Computed values

compound	symmetry	system	functional	remark	calculated band gap [eV]	measured
NaLaTi$_2$O$_6$ (sodium lanthanum titanate)	P4/mmm	at p = 10 GPa	PBEsol	-	2.07	-
CCl$_3$F	Pnma	-	HSE06+D3(BJ)	-	6.48	-
Cd$_3$Hg$_2$S$_5$	Imm2	-	LDA	doubtful: the gap is so narrow that the bands may be crossed or inverted	0.06	-
Ni$_8$Cd	I4/mmm	-	HSE06	-	0.00	-
CdSn$_3$TeSe$_3$	Amm2	-	HSE06	-	0.00	-
Sn$_2$SSe$_3$	Cm	fixed Ge$_2$SSe$_3$ cell	HSE06+D3(BJ)	-	2.12	-
BaCa$_2$Hg$_4$	Immm	-	HSE06	-	0.00	-
In$_2$Ga$_2$ZnCuO$_8$	Pm	uniaxial [010] strain of +2%	PBEsol	-	0.00	-
Zn$_3$Al$_4$Ga	R$\bar{3}$m	+3.6% [1$\bar{1}$00]/[11$\bar{2}$0] shear strain	HSE06	-	0.00	-
B2 CoFe	Pm-3m	+4.5% biaxial strain in the (110) plane, other dimensions held	HSE06	-	0.00	unstrained CoFe (phase not stated): band gap 0 eV (metallic, no gap)
InMoN$_2$	R$\bar{3}$m	-	HSE06	-	0.00	-
SnGe$_5$	Cm	at p = 1.5 GPa	LDA	-	0.00	-
AgAlS$_2$ (silver aluminum disulfide)	Pna2$_1$	+3% strain along [001], no Poisson relaxation	optB88-vdW	-	2.13	unstrained AgAlS2 (chalcopyrite, I-42d): band gap 3.13 eV
CrGaF$_6$	R$\bar{3}$	-	RS-DDH	-	7.43	-
BiIn2YTe6	Cm	-	HSE12	-	0.90	-
orthorhombic SrSnO3	Pnma	+5.4% shear strain between [001] and [010]	RS-DDH	-	4.32	unstrained SrSnO3 (Pnma): band gap 4.0 eV (approximate value)